the gas-phase DEA reaction e⁻ + GeI → Ge + I⁻ was studied in ωB97M-V//ωB97X-D3(BJ) (remark: not checked against measurements; an atom's spin-orbit lowering may be too small), where its 0 K thermochemical limit for the reaction equals -0.15 eV.
Within ωB97M-V//ωB97X-D3(BJ), the gas-phase dissociative ionization e⁻ + n-C3F7 → C2F4 + CF3⁺ + 2 e⁻ (parent molecule: heptafluoropropyl radical) (remark: not checked against measurements) is found to have a 0 K thermochemical limit for the reaction of 10.71 eV.
Within PBE0-D3(BJ)//ωB97X-D3(BJ), the dissociative attachment process e + AsFBr → Br⁻ + AsF in the gas phase (remark: not checked against measurements) is found to have a 0 K thermochemical limit for the reaction of -0.45 eV.
Within B2GP-PLYP-D3(BJ)//ωB97X-D3(BJ), the gas-phase dissociative electron attachment e⁻ + Ru(dmae) → Ru⁻ + dmae (dmae: 2-dimethylaminoethoxo) (remark: not checked against measurements; a ground state's spin is unsure; spin-contaminated; an atom's spin-orbit lowering may be too small) is found to have a 0 K thermochemical limit for the reaction of 2.49 eV.
Within ωB97M-V//ωB97X-D3(BJ), the reaction SiF(SH)(g) + e⁻ → SiF⁺(g) + SH(g) + 2e⁻ (remark: not checked against measurements) is found to have a 0 K thermochemical limit for the reaction of 10.97 eV.
Within PBE0-D3(BJ)//ωB97X-D3(BJ), the gas-phase dissociative ionization e⁻ + TaCl2(NH2) → TaCl2⁺ + NH2 + 2 e⁻ (remark: not checked against measurements; a ground state's spin is unsure) is found to have a 0 K thermochemical limit for the reaction of 12.09 eV.
the gas-phase DEA reaction WO$_2$Cl$_2$ + e⁻ → WOCl$_2$⁻ + O was studied in PBE0-D3(BJ)//ωB97X-D3(BJ) (remark: not checked against measurements), where its 0 K thermochemical limit for the reaction equals 5.05 eV.
the gas-phase dissociative electron attachment e⁻ + Fe(OH)(Me-amd) → Fe(OH)⁻ + Me-amd (Me-amd: N,N'-dimethylacetamidinato) was studied in r2SCAN-D4//ωB97X-D3(BJ) (remark: not checked against measurements), where its 0 K thermochemical limit for the reaction equals 2.75 eV.
Within CCSD(T)//ωB97X-D3(BJ), the gas-phase dissociative electron attachment e⁻ + Al(O)H → AlH + O⁻ (remark: not checked against measurements) is found to have a 0 K thermochemical limit for the reaction of 3.82 eV.
Within CCSD(T)//ωB97X-D3(BJ), the gas-phase dissociative electron attachment e⁻ + IrMeCl3 → IrCl3 + CH3⁻ (remark: not checked against measurements) is found to have a 0 K thermochemical limit for the reaction of 2.21 eV.
the gas-phase dissociative ionization e⁻ + AlMe2(CH2SiMe3) → AlMe(CH2SiMe3)⁺ (rearranged) + CH3 + 2 e⁻ was studied in B2GP-PLYP-D3(BJ)//ωB97X-D3(BJ) (remark: not checked against measurements), where its 0 K thermochemical limit for the reaction equals 9.13 eV.
Within PBE0-D3(BJ)//ωB97X-D3(BJ), the gas-phase dissociative ionization e⁻ + AlH(nBu) → Al(nBu) + H⁺ + 2 e⁻ (remark: not checked against measurements) is found to have a 0 K thermochemical limit for the reaction of 15.73 eV.
the reaction InCl$_2$(NH$_3$)(g) + e⁻ → InCl$_2$⁺(g) + NH$_3$(g) + 2e⁻ was studied in CCSD(T)//ωB97X-D3(BJ) (remark: not checked against measurements), where its 0 K thermochemical limit for the reaction equals 9.01 eV.
the AlCl₂⁺ + F + 2e⁻ channel in electron ionization of gaseous AlFCl₂ was studied in CCSD(T)//ωB97X-D3(BJ) (remark: not checked against measurements), where its 0 K thermochemical limit for the reaction equals 14.49 eV.
Within PBE0-D3(BJ)//ωB97X-D3(BJ), the reaction CrO(OH)(g) + e⁻ → CrO⁺(g) + OH(g) + 2e⁻ (remark: not checked against measurements) is found to have a 0 K thermochemical limit for the reaction of 12.61 eV.
the gas-phase ion-pair formation e⁻ + PGMEA → CH3OCH2CH(CH3)OCO⁺ (as loosely held pieces) + CH3⁻ + e⁻ (parent molecule: 1-methoxy-2-propyl acetate) was studied in B2GP-PLYP-D3(BJ)//ωB97X-D3(BJ) (remark: not checked against measurements), where its 0 K thermochemical limit for the reaction equals 9.75 eV.